DFT results

Compound & Symmetry & System & Functional & Remark & Result \\
\hline
substitutional nitrogen impurity (N_O) in amorphous InGaZnO$_{4}$ prepared by melt quenching at 3 K/ps & - & O site, defect-free cell: d(O–Ga) = 1.85 Å, d(O–Zn) = 1.97, 2.14 Å, d(O–In) = 2.21 Å & r2SCAN meta-GGA & a learned potential made the glass; not checked against measurements, and a related check on crystals missed; a single hole may be bound too weakly; one site in one model; includes a lasting rearrangement of the glass & effective correlation energy U_eff 0.53 eV \\
the third transition state in the aqueous cleavage of the Ge-H bond of Ge(GeH3)(OH)2-H (a cluster model of germanium) by F⁻ & - & 3 further explicit waters, etchant at 1 mol/L, associative path; at this point: 2 H transfers & ωB97M-V/SMD//B3LYP-D4 & - & intrinsic atomic orbital partial charge on the central germanium atom 1.37 e; partial charge on the leaving hydrogen from intrinsic atomic orbital analysis -0.38 e \\
(0001)-oriented wurtzite-phase ZnO, surface-hydroxylated to 5.6 bridging OH groups/nm² & - & O atom (in C2H5O3Zn; bonded to C and O) of the adsorbed product of the step O-ZnEt* + O3 → O-Zn(OOOEt)* (earlier: ZnEt2 binds at O-H and loses Et as C2H6), 0.92 nm⁻² coverage & r²SCAN ΔSCF on r²SCAN+rVV10 geometries & not checked against measurements; the slab has an unscreened polarization field; the product may have lower forms & oxygen 1s binding energy shift excluding final-state relaxation (measured from O bonded to one neighbouring O in O$_{3}$ vapour) -3.11 eV \\
HfO$_{2}$:Sr (3.12 cat%) in the monoclinic P21/c phase with compensating V_O on 1.56% of sites & - & film constrained in plane to the (001) net of the polar phase, biaxially strained by +3%, own lowest-energy orientation, alloy modeled by one Hf$_{31}$SrO$_{63}$ SQS & HSE06 on r²SCAN+rVV10 geometries & not checked against measurements & highest occupied state relative to that of the polar Pca2_1 film (anion alignment) -0.06 eV; conduction band minimum relative to that of the polar Pca21 film (aligned at the anions) 0.31 eV \\
m-phase (P21/c) HfO$_{2}$ containing 6.25 at.% Al on a cation basis and compensating V_O on 1.56% of the O sites, with Al successively filling adjacent cation planes parallel to (001) of the polar phase & - & no applied stress or strain, modeled with a Hf$_{30}$Al$_{2}$O$_{63}$ cell & HSE06 hybrid DFT & not checked against measurements & pseudocubic short-axis length 5.115 Å; length of the middle pseudocubic axis 5.147 Å; pseudocubic long-axis length 5.302 Å \\
In-Zn-O in the amorphous phase (In:Zn at. ratio 1:3) & - & H atom (neighbours In at 1.77 Å (which has 4 O), In at 2.08 Å (5 O); nearest O at 2.47 and 2.48 Å; H at 2.09 Å) at an O vacancy holding two H (charge 0; as two H on metals; the missing O was bonded to 3 In and 1 Zn; nearest metals In at 2.1 Å, Zn at 2.1 Å, In at 2.2 Å, In at 2.6 Å and Zn at 2.9 Å) & LAK on r²SCAN geometries & such values missed their lab check, which had only other elements; a learned potential made the glass & ²H QCC (C_Q) 0.053 MHz; quadrupolar asymmetry parameter η$_{Q}$ 0.68 \\
WO$_{3}$ & #14 & C-for-O substitution (CO), 4e Wyckoff site, 2 W neighbours, mean distance 1.97 Å & r²SCAN with HSE06 band edges & not converged with the cell's size; a lower state may be missing; an unsure finite-size correction; the host's gap is unsure; the carriers probably lie mostly on the host's atoms & transition level ε(5+/6+) measured from the VBM 2.52 eV; transition level ε(5+/6+) measured down from the CBM 0.58 eV \\
an O vacancy in amorphous In-Ga-Zn oxide (In:Ga:Zn = 1:3:6) & - & 154-atom sample no. 8 & HSE06 (relaxed in HSE06) + transition-state theory with r²SCAN prefactors & a learned potential made the glass; not checked against measurements & log10 of the effective defect diffusivity in cm²/s at 100 °C, Fermi level at the conduction band minimum, including trapping at charge 0 -17.0; log10 of the effective defect diffusivity in cm²/s at 200 °C, Fermi level at the conduction band minimum, including trapping at charge 0 -13.8; log10 of the effective defect diffusivity in cm²/s at 300 °C, Fermi level at the conduction band minimum, including trapping at charge 0 -11.6; log10 of the effective defect diffusivity in cm²/s at 400 °C, Fermi level at the conduction band minimum, including trapping at charge 0 -10.1 \\
SiF$_{2}$⁺ + I + 2e⁻ channel in electron ionization of gaseous SiF$_{2}$I & - & - & r²SCAN-D4//ωB97X-D3(BJ) & not checked against measurements & 0 K thermochemical threshold energy 11.97 eV \\
niobium-doped β-Ga$_{2}$O$_{3}$ (C2/m) at a doping level of 9.5×10²⁰ cm⁻³ (2.5% of the gallium sites) & - & r2SCAN cell dimensions of the dopant-free crystal, periodic neutral dopants on 6-coordinate sites with O ligands, local point group m, spin-orbit effects excluded & r2SCAN meta-GGA & not checked against measurements; dopant states pin the Fermi level, so the carrier count is an estimate & theoretical mean energy of the majority-spin Nb d level in the gap (above the valence band edge) 2.89 eV; theoretical bottom of the majority-spin Nb d level in the gap (above the valence band edge) 2.87 eV; theoretical top of the majority-spin Nb d level in the gap (above the valence band edge) 2.90 eV; filling of the majority-spin Nb d level in the gap 100 %; share on Nb of the majority-spin Nb d level in the gap 79 % \\
the gas-phase dissociation GaF2Br⁻ → GaF2⁻ + Br & - & - & ωB97M-V//ωB97X-D3(BJ) & not checked against measurements & dissociation energy at 0 K 2.43 eV \\
N_Se + V_Se pair on opposite faces of a free-standing 2H-WSe$_{2}$ monolayer & - & - & HSE06 hybrid DFT & a lower bound, as the guest's own compounds aren't counted; not checked against measurements & energy of formation when neutral, tungsten-rich, taking nitrogen from N$_{2}$ gas 1.82 eV; energy of formation when neutral, selenium-rich, taking nitrogen from N$_{2}$ gas 3.76 eV \\
a-HfO$_{2}$ (6.7 OH/nm²) & - & reaction Hf(NMe2)4 → HfC8H24N4(H)* (in which the surface's O-H bond parts, with what it took from the surface in brackets; Hf(NMe2)4 = tetrakis(dimethylamido)hafnium) at a full inhibitor layer of chlorotrimethylsilane (bound by SiMe3Cl + H* → SiC3H9* + HCl; 2.5 per nm²), lateral cell area 1.19 nm², under 10 Pa of gas & transition-state theory on optB88-vdW//r²SCAN+rVV10 & not checked against measurements; one patch of a glass that a learned potential made; with estimated vibrations & Arrhenius E$_{a}$ of the reaction from the adsorbed state at 250 °C 0.38 eV; log10 of the rate constant from the adsorbed state in s⁻¹ at 250 °C 7.2; log10 of the forward rate per site in s⁻¹ at 250 °C, ignoring the reverse reaction 0.3 \\
surface reaction MoF$_{6}$(ads) + Zn(ads) → MoF$_{5}$(ads) + ZnF(ads) on Mo(110) & - & - & optB88-vdW//rev-vdW-DF2 & this method puts whole depositions too far uphill; an adsorbed state has a lower form, perhaps behind a barrier & reaction energy with each species adsorbed separately -1.50 eV \\
gaseous IrH(acac)Cl & - & acac: acetylacetonate & r²SCAN-D4//ωB97X-D3(BJ) & - & ΔE$_{ST}$ (triplet minus singlet) 10.0 kJ/mol \\
a-SiO$_{2}$ (4.1 OH/nm²) & - & reaction [C5H9O2]* + Ru(EtCp)2 → EtCp* + [C5H9O2]Ru(EtCp) (Ru(EtCp)2 = bis(ethylcyclopentadienyl)ruthenium) at a full inhibitor layer of pivalic acid (bound by tBuCOOH + OH* → C5H9O2* + H2O; 2.8 per nm²), less one molecule per cell,, lateral cell area 1.45 nm², under 10 Pa of gas & transition-state theory on r²SCAN+rVV10 & not checked against measurements; from a constrained structure, not a true saddle; one patch of a glass that a learned potential made; the final products' energy is unknown; the slab has a lower form; with estimated vibrations & log10 of the net turnover frequency in s⁻¹ at 150 °C, neglecting competing reactions -54.7; log10 of the net turnover frequency in s⁻¹ at 250 °C, neglecting competing reactions -44.9; log10 of the net turnover frequency in s⁻¹ at 350 °C, neglecting competing reactions -38.2 \\
Ta((CH3)3CN)(N(CH3)2)3 adsorbed on Al-terminated Al3Ta(110) & - & - & rev-vdW-DF2 & this method missed its lab check on binding energies & Gibbs adsorption energy within the harmonic approximation at 200 °C and 10 Pa -0.65 eV; Gibbs adsorption energy within the harmonic approximation at 300 °C and 10 Pa -0.27 eV; Gibbs adsorption energy within the harmonic approximation at 400 °C and 10 Pa 0.12 eV \\
CH$_{4}$ at bare θ-TaN(0001) with Ta termination & - & 1.12 intact molecules per nm² & vdW-DF2 & the same calculation in r2SCAN+rVV10 missed its lab check; the surface is metastable, as it has a lower form & E$_{ads}$ (negative for stable adsorption) -0.11 eV \\
CH$_{3}$CH$_{2}$CH(a) → CH$_{3}$CH$_{2}$C(a) + H(a) on TiN(100)-N/Ti & - & - & harmonic transition-state theory on r²SCAN+rVV10//rev-vdW-DF2 & the same calculation in rev-vdW-DF2 missed its lab check on barriers & log10 of the rate constant of the forward reaction in s⁻¹ at 200 °C 4.0; log10 of the rate constant of the forward reaction in s⁻¹ at 300 °C 5.6; log10 of the rate constant of the forward reaction in s⁻¹ at 400 °C 6.7; log10(k$_{rev}$/s⁻¹) at 300 °C, per site at unit coverages 10.0 \\
YNiIn & P-62m & r2SCAN structure & HSE06 + Boltzmann transport with a constant mean free path & the same calculation in r2SCAN missed its lab check; so anisotropic that a polycrystal's value can lie far from the mean & n$_{H}$(295 K) from the magnitude of the mean Hall coefficient 3.06 ×10²² cm⁻³; Hall mobility at 295 K normalized to a 1 nm mean free path 1.47 cm² V⁻¹ s⁻¹ \\
elementary step CH$_{3}$NH* + * → CH$_{3}$N* + H* on RuAl(100) with Al termination & - & - & optB88-vdW//rev-vdW-DF2 & the same calculation in rev-vdW-DF2 missed its lab check & transition-state energy relative to the adsorbed reactant 1.44 eV \\
Ru on W's site in amorphous Ta40W35Si25 & - & mean over sites & RPBE on r²SCAN geometries & not checked against measurements; a learned potential made the glass; only 2 sites gave a value & E$_{sub}$ (vs. bulk Ru and bulk W) -0.81 eV \\
zinc-blende AlAs & #216 & Zr-for-Al substitution (ZrAl), charge +1, defect conc. 1E20 cm-3, w/o free-carrier scattering & HSE06 (partly with r²SCAN force constants) + T-matrix and Boltzmann transport & the same calculation in r2SCAN missed its lab check on dopants that give free carriers; the defect's scattering is probably a little low & relative lowering of the 300 K lattice thermal conductivity 68 %; added lattice thermal resistivity Δ(1/κ$_{L}$) at 300 K 21 m K/kW \\
Ti solute at the Σ7(321)[-111] STGB of fcc Rh & - & substituted for the most compressed Rh atom, one solute atom per 0.81 nm² of grain boundary & r2SCAN meta-GGA & this method missed its lab check & solute segregation energy, referenced to a substitutional site in bulk Rh (negative values favour segregation) 0.04 eV \\
vacant O site with 2 N occupying 2 adjacent O sites, near the amorphous HfO$_{2}$/amorphous InGaZn$_{4}$O$_{7}$ interface & - & depth in a-InGaZn$_{4}$O$_{7}$ = 0.6 Å, relative to interface 1 & HISS & one site in one model; shallow levels aren't counted; the defect moves or rebonds away from this site; includes a wider rearrangement of the stack & stable charge state q at E$_{F}$ = E$_{V}$ (amorphous InGaZn$_{4}$O$_{7}$) 4 e; stable charge state at the CBM of amorphous InGaZn$_{4}$O$_{7}$ 0.00 e \\
hydroxylated m-ZrO$_{2}$(-111) surface (4.5 bridging OH/nm²) & - & reaction O-H* + Hf(NMe2)4 → O-Hf(NMe2)3* + HNMe2 (Hf(NMe2)4 = tetrakis(dimethylamido)hafnium) at a full inhibitor layer of (dimethylamino)trimethylsilane (bound by SiMe3(NMe2) + H* → SiC3H9* + C2H7N; 3.0 per nm²), lateral cell area 1.33 nm², under 10 Pa of gas & transition-state theory on rev-vdW-DF2//r²SCAN+rVV10 & not checked against measurements; from a constrained structure, not a true saddle; the final products' energy is unknown; with estimated vibrations & log10 of the net turnover frequency in s⁻¹ at 150 °C, neglecting competing reactions -50.3; log10 of the net turnover frequency in s⁻¹ at 250 °C, neglecting competing reactions -42.2; log10 of the net turnover frequency in s⁻¹ at 350 °C, neglecting competing reactions -36.7 \\
cuprite Cu$_{2}$O & - & H interstitial (H$_\text{i}$), lowest-energy configuration for each charge state & HSE06 hybrid DFT & not checked against measurements & relaxation volume (charge state +1, electron reservoir at the VBM) 9.9 Å3; V$_{rel}$ (q = +1, E$_{F}$ = CBM) 13.7 Å3; lower bound over defect orientations of the formation energy change per unit tensile biaxial strain in the (001) plane, charge +1, Fermi level at VBM -47 meV/%; upper bound over defect orientations of the formation energy change per unit tensile biaxial strain in the (001) plane, charge +1, Fermi level at VBM -8 meV/%; dE_f/dε for uniaxial stress ∥ [110] (ε > 0 in tension, q = +1, E$_{F}$ = E$_{VBM}$, min. over orientations) -18 meV/%; max. dE_f/dε over orientations (uniaxial stress ∥ [110], tensile ε > 0, q = +1, E$_{F}$ = E$_{VBM}$) 1 meV/% \\
bare Ru(0001) slab & - & reaction SiMe2(NMe2)2 → SiMe2(NMe2)* + NMe2* (SiMe2(NMe2)2 = bis(dimethylamino)dimethylsilane), lateral cell area 1.01 nm², under 10 Pa of gas & transition-state theory on rev-vdW-DF2//r²SCAN+rVV10 & this method missed its lab check on sticking probabilities; with estimated vibrations & log10 of the rate constant from the adsorbed state in s⁻¹ at 250 °C 6.8 \\
Si(100)-(2×1), with one Cl on each dimer atom & - & reaction Cl* + aniline → NHPh* + HCl, 1.18 nm² cell & r²SCAN+rVV10 & not checked against measurements & E(adsorbed products) − E(separated reactants) 0.11 eV; overall energy change of reaction from isolated reactants to isolated products 0.35 eV; ΔE$_{des}$ (gaseous product) 0.24 eV \\
wurtzite AlN:Be (12.5% of cation sites) with compensating N vacancies (4.17% of N sites) & - & zero external stress, random alloy modelled by one Al$_{42}$Be$_{6}$N$_{46}$ SQS & r2SCAN meta-GGA & the same calculation in r2SCAN+rVV10 missed its lab check & k_t² 6.4 % \\
reaction Ir(EtCp)(cod)* → Ir(cyclo[CCH2CH2CHCHCH2CH2CH])(EtCp)* + H* on Ir(111) precovered with 5.6 NH per nm² & - & 1.61 nm² cell, cod: 1,5-cyclooctadiene & rev-vdW-DF2 & this method missed its lab check on clean surfaces' barriers; the layer has a lower arrangement that the search missed; the layer rearranges into a higher form than its reference, and a lower one may exist; the search may have missed a lower arrangement of the layer; it binds differently on the clean surface & TS energy shift, covered minus clean surface, gas-referenced 1.04 eV \\
gaseous CF3COMe & - & name: 1,1,1-trifluoroacetone & B2GP-PLYP-D3(BJ)//ωB97X-D3(BJ) & not checked against measurements & first VDE of the corresponding monoanion 0.89 eV \\